## diamond cubic Si, N–Sb defect pair (N<sub>i</sub>–Sb<sub>Si</sub>), charge +2
r²SCAN results
remark: such values missed their lab check; one k-point can split like atoms by about 0.3 eV; the frozen core may make Si's shifts 10 to 20% too large
initial-state Si 2p core-level binding energy shift relative to the pristine crystal for an atom 3.7 Å from the defect center: 1.21 eV
initial-state Si 2p core-level binding energy shift relative to the pristine crystal for an atom 4.1 Å from the defect center: 0.98 eV
initial-state E<sub>B</sub>(defective) − E<sub>B</sub>(pristine) for Si 2p, averaged over 2 atoms 4.5 Å from the defect center: 0.41 eV
initial-state E<sub>B</sub>(defective) − E<sub>B</sub>(pristine) for Si 2p, averaged over 2 atoms 4.8 Å from the defect center: 0.34 eV
initial-state Si 2p core-level binding energy shift relative to the pristine crystal for an atom 5.4 Å from the defect center: 0.72 eV

## 4H-SiC, C-site O, 4H polytype, charge +2, on the C site with 4 Si at 1.88 to 1.90 Å
r²SCAN results
remark: such values missed their lab check; the frozen core may make Si's shifts 10 to 20% too large
initial-state E<sub>B</sub>(defective) − E<sub>B</sub>(pristine) for Si 2p, averaged over 4 atoms 2.0 Å from the defect center: 1.79 eV

## beta-Si<sub>3</sub>N<sub>4</sub> (space group P6<sub>3</sub>/m, No. 176), Si-site C, charge -2
r²SCAN results
remark: such values missed their lab check; the frozen core may make Si's shifts 10 to 20% too large
initial-state Si 2p core-level binding energy shift relative to the pristine crystal for an atom 3.4 Å from the defect center: -0.87 eV
initial-state Si 2p core-level binding energy shift relative to the pristine crystal for an atom 3.7 Å from the defect center: -1.96 eV
initial-state Si 2p core-level binding energy shift relative to the pristine crystal for an atom 3.9 Å from the defect center: -1.90 eV

## α-quartz SiO2 (space group P3221), As on Si's site next to Ge on Si's site, charge -1
r²SCAN results
remark: such values missed their lab check
initial-state Si 2p core-level binding energy shift relative to the pristine crystal for an atom 4.3 Å from the defect center (higher value of 2 inequivalent site types at that distance): -0.61 eV
initial-state O 1s ΔBE referenced to the defect-free host (1 atom, distance to defect center 4.5 Å, algebraic minimum over 2 nonequivalent sites at that distance): -0.99 eV
initial-state O 1s core-level binding energy shift relative to the pristine crystal for an atom 4.5 Å from the defect center (higher value of 2 inequivalent site types at that distance): -0.79 eV
initial-state O 1s core-level binding energy shift relative to the pristine crystal for an atom 4.6 Å from the defect center: -1.00 eV